Calculated properties

Q: What does r2SCAN+rVV10 give for a surface N atom (bonded to H and Si, and to Si of the adsorbate; donating an H bond to N; 0.1 Å below the adsorbate-free surface's top heavy atom) beside the adsorbed product of the step N-H* + SiH2Cl2 → N-SiH2Cl* + HCl on dimerized Si(100) (2×1) fully covered by NH2/H pairs, one per dimer, with the NH2 groups in line along one side of the row (surface coverage 0.85 nm⁻²) (remark: the product may have lower forms)?
A: The N–H bond length is 1.02 Å, the N–Si bond length is 1.75 Å, the r(N_surf–Si_ads) is 1.69 Å and the r(H···N) as hydrogen-bond donor is 2.33 Å.